DFT results

formula; space group; system; method; remark; result
cubic Ga7AlAs8; No. 216; interstitial lithium atom, ordered phase of the alloy; r²SCAN; -; QTAIM charge of the Li atom with the defect in the +1 charge state 0.87 e
WS2/MoS2/WS2 trilayer with AbA CaC AbA stacking; -; stacking written from the bottom layer up, anion sites capitalized, lattice mismatch fully accommodated by strain; rev-vdW-DF2; "not checked against measurements; this method probably binds layers somewhat too strongly"; interlayer binding energy per interface 22.51 meV/Å²
a-In-Ga-Zn-O (In:Ga:Zn = 2:1:2) containing an H_i defect; -; independent structural model 6 with 161 atoms; HISS + transition-state theory with r2SCAN prefactors; "a learned potential made the glass; the activation energy is too high, to judge by measurements"; "Ea from an Arrhenius fit of the defect diffusivity over 100–400 °C, charge state +1 1.33 eV; log10 of the pre-exponential factor of the diffusion coefficient in cm²/s, q = +1, from 100 to 400 °C -1.8"
PtF6 on Pt(111); -; -; detailed balance with unit sticking on optB88-vdW//rev-vdW-DF2; the same calculation in rev-vdW-DF2 missed its lab check on binding energies; "log10 of the rate constant for desorption in s⁻¹ at 200 °C -18.8; log10 of the rate constant for desorption in s⁻¹ at 300 °C -12.6; log10 of the rate constant for desorption in s⁻¹ at 400 °C -8.3"
amorphous gallium-zinc oxide (1:5 Ga:Zn); -; "O atom (bonded to 4 Zn; 3.88 Å from the defect) at an O vacancy (charge +2; the missing O was bonded to 4 Zn; nearest metals Zn at 2.3 Å, Zn at 2.4 Å, Zn at 2.6 Å, Zn at 3.3 Å and Zn at 3.4 Å)"; r²SCAN; "not checked against measurements; a learned potential made the glass; without the cell's charged background, about 0.2 eV higher per unit of positive charge; with the core hole its sign may differ"; "initial-state oxygen 1s core-electron binding energy minus its mean value in the film without defects -0.06 eV; initial-state chemical shift of the O 1s XPS binding energy from the same atom's defect-free value -0.32 eV"
the gas-phase reaction HfMe(OMe)3 → Hf(OMe)3 + Me; -; -; a collision-limit estimate on r2SCAN-D4//PBE0-D3(BJ); not checked against measurements; "upper-limit estimate of log10(k∞ / s⁻¹) at T = 200 °C -14.2; upper-limit estimate of log10(k∞ / s⁻¹) at T = 300 °C -8.4; upper-limit estimate of log10(k∞ / s⁻¹) at T = 400 °C -4.4"
pristine Co(0001); -; "surface Co atom (bonded to 9 Co, and to C of the adsorbate; 0.2 Å above the adsorbate-free surface's top heavy atom) beside intact adsorbed MgCp2, surface concentration Γ = 1.19 nm⁻²"; r2SCAN ΔSCF on r2SCAN+rVV10 geometries; "its lab check passed, but had no case like this; partly dissociated, with a bond stretched by over 18%; at best metastable, as a reacted form is lower; about the mean of a spin-split line"; "Co 2p3/2 CLS relative to the substrate component -0.11 eV; initial-state contribution to the Co 2p3/2 core-level shift relative to the substrate peak -0.14 eV; Co 2p3/2 XPS shift due to final-state effects, measured from the substrate's own peak 0.03 eV"
the reaction Ru(C2H5)Cp(CO)2* → Ru(cyclo[CCHCHCHCH])(C2H5)(CO)2* + H* on Ru(0001) precovered with 7.5 CO per nm²; -; 1.59 nm² cell; RPBE//rev-vdW-DF2; -; "ETS − E(gas-phase reactant) 2.27 eV; TS energy shift, covered minus clean surface, gas-referenced 2.12 eV"